First-principles data

formula & space group & method & cell volume per atom [Å3/atom] \\
\hline
Ba2Al3Sn & Pmm2 & PET-OMat-S (machine-learned potential) & 32.3 \\